We ran MACE-MPA-0 (machine-learned potential) on YLa2Ag [P4mm] and found that its bulk modulus B_0 is 34 GPa. We ran EAM (force field) on CoFeTa4 [I422] and found that its bulk modulus B_0 is 156 GPa. When HfZr2S2Se4 [P3m1] is calculated with PET-OMAD-S+D3(BJ) (machine-learned potential), the bulk modulus B_0 is 46 GPa. We ran GGA-PBEsol on TaAl2Cu [P4/mmm] and found that its bulk modulus B_0 is 154 GPa. We ran r²SCAN on MoTi [Cmmm] and found that its bulk modulus B_0 is 184 GPa. We ran GGA-PBEsol on SnNaH [Ama2] and found that its bulk modulus B_0 is 21 GPa. When CdPb4Te5 [I4/m] is calculated with GFN1-xTB (tight binding), the bulk modulus B_0 is 75 GPa. When MoAu6Zn [P4/mmm] is calculated with HSE, the bulk modulus B_0 is 137 GPa. When LaMgNO [P4/mmm] is calculated with PET-OMAD-S (machine-learned potential), the bulk modulus B_0 is 165 GPa. When VCsOBr4 [C2] is calculated with PET-OMAD-S (machine-learned potential), the bulk modulus B_0 is 8 GPa. We ran GGA-PBEsol on NaGeP [P63mc] and found that its bulk modulus B_0 is 43 GPa. When V2HfS4Se2 [P-3m1] is calculated with rVV10, the bulk modulus B_0 is 40 GPa. When Al3PdSc2 [R-3m] is calculated with GGA-PBEsol, the bulk modulus B_0 is 109 GPa. We ran SevenNet-l3i5+D3(BJ) (machine-learned potential) on BeZnTeS [Pm] and found that its bulk modulus B_0 is 62 GPa. When Gd2ScInO [P4/mmm] is calculated with GGA-PBEsol (remark: not the ground state), the bulk modulus B_0 is 89 GPa. When ordered Na2LiP0.5Sb0.5 [Amm2] is calculated with PET-OMat-S (machine-learned potential), the bulk modulus B_0 is 21 GPa. When PoAlGaTe4 [I-4] is calculated with PET-MAD-S 1.6 (machine-learned potential), the bulk modulus B_0 is 18 GPa. When SnPt2S2Te3Se [Cm] is calculated with rVV10, the bulk modulus B_0 is 44 GPa. When Mg2CdSeTe2 [C222] is calculated with SevenNet-l3i5 (machine-learned potential) (remark: doubtful: the cell is unstable against strain in DFT), the bulk modulus B_0 is 44 GPa. We ran GGA-PBEsol on Ni4Lu3YSb4 [P-43m] and found that its bulk modulus B_0 is 106 GPa. We ran MACE-MPA-0 (machine-learned potential) on CaPt3B [P-6m2] and found that its bulk modulus B_0 is 139 GPa. When CoMnS2 [P-4m2] is calculated with rVV10, the bulk modulus B_0 is 50 GPa. When NiCu2Si [I4/mmm] is calculated with GGA-PBEsol, the bulk modulus B_0 is 192 GPa. We ran HSE on AlCuIrHf [F-43m] and found that its bulk modulus B_0 is 183 GPa. When dihafnium sulfide [P6_3/mmc] is calculated with PET-OMAD-S (machine-learned potential), the bulk modulus B_0 is 124 GPa. We ran DFT-LDA on SnGaCuTe4 [I-4] and found that its bulk modulus B_0 is 36 GPa. When NbWAsP [Imm2] is calculated with PET-OMat-S (machine-learned potential), the bulk modulus B_0 is 188 GPa. We ran HISS on Al2Ru3W [P4/mmm] and found that its bulk modulus B_0 is 261 GPa. When YAg2Al3 [P6/mmm] is calculated with MACE-MPA-0 (machine-learned potential), the bulk modulus B_0 is 97 GPa. We ran GGA-PBEsol on AgBaSi2P3 [P2_1/m] and found that its bulk modulus B_0 is 41 GPa. When Ga2Pd2MgCa [P-3m1] is calculated with GGA-PBEsol, the bulk modulus B_0 is 73 GPa. When NbTaMoC3 [P4mm] is calculated with GGA-PBEsol, the bulk modulus B_0 is 340 GPa.